DFT results

[PBEsol on r2SCAN geometries] hexagonal Os (P6₃/mmc), Ga(Os) center (remark: not checked against measurements): heat of solution of Ga from bulk gallium = 0.85 eV
[PBEsol on rescaled r2SCAN geometries] cubic W (Pm-3n), Bᵢ center, most stable site, B next to 7 W, B taken from B2H6 with release of H2 (remark: the same calculation in r2SCAN missed its lab check on heats of solution): solution energy without ZPE correction = 1.86 eV, solution energy E_sol with r²SCAN ZPE = 1.55 eV
[HSE06 on r2SCAN geometries] an extra Rh atom in amorphous GeSe2, charge +1, Fermi level at mid-gap, mean over cells' lowest sites (remark: not checked against measurements; a learned potential made the glass; the guest binds to a flaw of the glass in some cells): solution energy relative to a free rhodium atom = -5.54 eV
[r²SCAN] tetragonal Al3 Ru2 (I4/mmm), Rh(Al) center, the lowest of the inequivalent sites, rich limits set by the pure elements or spontaneous vacancies, ignoring other compounds (remark: not checked against measurements): solution energy of Rh under Ru-rich conditions, relative to bulk Rh = 0.65 eV, solution energy of Rh under Al-rich conditions, relative to bulk Rh = 1.93 eV
[r²SCAN] cubic Al1 Os1 (Pm-3m), Pd(Os) center, rich limits set by the pure elements or spontaneous vacancies, ignoring other compounds (remark: not checked against measurements): solution energy of Pd under Os-rich conditions, relative to bulk Pd = -1.17 eV, solution energy of Pd under Al-rich conditions, relative to bulk Pd = -2.05 eV
[r²SCAN] extra magnesium atom in a borosilicate glass with four B to 15 Si atoms, charge +1, Fermi level at mid-gap, mean over cells' lowest sites (remark: not checked against measurements; the glass is a bond-switching model): incorporation energy with respect to bulk Mg = 0.69 eV, solution energy relative to a free magnesium atom = -1.02 eV
[RPBE on r2SCAN geometries] Mo3Si (Pm-3n), Ga on Mo's site (remark: not checked against measurements): solution energy of Ga relative to bulk Ga and bulk Mo = 1.73 eV
[PBEsol on r2SCAN geometries] Ni2Si (Pnma), interstitial Nb (remark: not checked against measurements; the whole cell distorts, so it may depend on the cell's size; it pushes an atom of Ni off its site): heat of solution of Nb from bulk niobium = 3.88 eV
[r²SCAN] hexagonal N1 Nb1 (P-6m2), Sn(Nb) center, rich limits set by the pure elements or spontaneous vacancies, ignoring other compounds (remark: not checked against measurements): solution energy of Sn under Nb-rich conditions, relative to bulk Sn = 5.24 eV, solution energy of Sn under N-rich conditions, relative to bulk Sn = 2.58 eV
[optB86b-vdW on r2SCAN geometries] hexagonal N1 V1 (P-6m2), Fe(N) center, rich limits set by the pure elements or spontaneous vacancies, ignoring other compounds (remark: not checked against measurements): solution energy of Fe under V-rich conditions, relative to bulk Fe = 5.07 eV, solution energy of Fe under N-rich conditions, relative to bulk Fe = 7.81 eV
[PBE0-D3(BJ) on r2SCAN+rVV10 geometries] Si-rich a-SiN:H with 13 at.% H (Si₅₂N₅₆H₁₆ model), one NH3 molecule, at one cell's lowest site, centred 2.3 Å from the nearest atom of the undisturbed glass, closest contact H to H 1.85 Å (remark: not checked against measurements; the glass is a bond-switching model; for the intact gas, which may also react with the glass): dissolution energy (referenced to the free gas, negative if favorable) = -0.72 eV
[RPBE on r2SCAN geometries] hexagonal N1 Ta1 (P-6m2), La(Ta) center (remark: not checked against measurements; a structure wasn't relaxed in its final electronic state; may not be converged with the cell's size): solution energy of La relative to bulk La and bulk Ta = 4.44 eV
[RPBE on r2SCAN geometries] cubic Ta (Im-3m), Pd(Ta) center (remark: not checked against measurements): heat of solution of Pd from bulk palladium = -0.73 eV
[r2SCAN+rVV10 on rescaled r2SCAN geometries] cubic Ru1 Si1 (Pm-3m), V_Si–Br complex, Br next to 8 Ru and 6 Si, including the vacancy's formation, Br taken from Br2 gas, removed Si referred to the pure element (remark: not checked against measurements): solution energy without ZPE correction = 5.17 eV, solution energy E_sol with r²SCAN ZPE = 5.19 eV
[r²SCAN] hexagonal Hf (P6₃/mmc), one fluorine atom captured by a single vacancy, F next to 3 Hf, including the vacancy's formation, F taken from F2 gas (remark: not checked against measurements): solution energy without ZPE correction = -2.10 eV, ZPE-corrected solution energy = -2.08 eV
[r²SCAN] interstitially incorporated Ti in amorphous W₅₀Si₂₀N₃₀, relaxed from the largest voids, mean over sites (remark: not checked against measurements; a learned potential made the glass; the glass settled further at some sites): incorporation energy with respect to bulk Ti = -1.42 eV
[r²SCAN] PtAl2 (Fm-3m), Mn on Al's site (remark: not checked against measurements): solution energy of Mn relative to bulk Mn and bulk Al = 0.87 eV
[r²SCAN] HfC (Fm-3m), Si on Hf's site (remark: not checked against measurements): solution energy of Si relative to bulk Si and bulk Hf = 5.80 eV
[r²SCAN] cubic Ni1 Si2 (Fm-3m), Auᵢ center (remark: not checked against measurements; it pushes an atom of Si off its site): heat of solution of Au from bulk gold = 3.81 eV
[RPBE on r2SCAN geometries] hexagonal B2 Ta1 (P6/mmm), W(Ta) center (remark: not checked against measurements): solution energy of W relative to bulk W and bulk Ta = 1.76 eV
[RPBE on r2SCAN geometries] tetragonal N5 Ta4 (I4/m), Rh(N) center, the lowest of the inequivalent sites, rich limits set by the pure elements or spontaneous vacancies, ignoring other compounds (remark: not checked against measurements): solution energy of Rh under Ta-rich conditions, relative to bulk Rh = 1.15 eV, solution energy of Rh under N-rich conditions, relative to bulk Rh = 2.56 eV
[PBEsol on r2SCAN geometries] V2N (P-31m), Si on V's site (remark: not checked against measurements): solution energy of Si relative to bulk Si and bulk V = 2.34 eV
[r²SCAN] TiB2 (P6/mmm), Li on Ti's site (remark: not checked against measurements; may not be converged with the cell's size): solution energy of Li relative to bulk Li and bulk Ti = 3.07 eV
[r²SCAN] IrO2 (P42/mnm), Ge on O's site (remark: not checked against measurements): dissolution energy of Ge with bulk Ge and O₂ as reference states = 5.39 eV
[PBEsol on r2SCAN geometries] orthorhombic Si2 Zr1 (Cmcm), Mnᵢ center (remark: not checked against measurements): heat of solution of Mn from bulk manganese = -0.59 eV
[RPBE on r2SCAN geometries] AuAl2 (Fm-3m), Mg on Al's site (remark: not checked against measurements): solution energy of Mg relative to bulk Mg and bulk Al = -0.03 eV
[DD-PBE0 on r2SCAN geometries] extra Bi atom in porous OSG (SiCOH) with CH3:Si = 2:3, charge 0, mean over cells' lowest sites (remark: not checked against measurements; the glass is a bond-switching model): solution energy relative to a free bismuth atom = 0.03 eV
[DD-PBE0 on r2SCAN geometries] an extra Ti atom in amorphous Si4O5N2, charge +2, Fermi level at mid-gap, mean over cells' lowest sites (remark: not checked against measurements; a learned potential made the glass; charge or spin leaves the guest in some cells; an electronic state is unsure): solution energy relative to a free titanium atom = -3.30 eV
[r²SCAN] V2AlC (P63/mmc), N trapped at a vacancy of Al, N next to 2 Al and 2 V, including the vacancy's formation, N taken from N2 gas, removed Al referred to the pure element (remark: not checked against measurements): solution energy without ZPE correction = 2.03 eV, ZPE-corrected solution energy = 2.04 eV
[r2SCAN+rVV10] InGaZnO₄ in non-crystalline form, one Ar atom, at one cell's lowest site, centred 2.1 Å from the nearest atom of the undisturbed glass, closest contact Ar to O 2.70 Å (remark: not checked against measurements; a learned potential made the glass; bonds of the glass change): dissolution energy (referenced to the free gas, negative if favorable) = 1.61 eV, ZPE term in the dissolution energy = 0.03 eV
[optB86b-vdW on r2SCAN geometries] hexagonal Nb1 Si2 (P6₂22), In(Nb) center (remark: not checked against measurements): solution energy of In relative to bulk In and bulk Nb = 4.57 eV
[optB86b-vdW on r2SCAN geometries] hexagonal Mo1 P1 (P-6m2), Au(Mo) center (remark: not checked against measurements): solution energy of Au relative to bulk Au and bulk Mo = 3.51 eV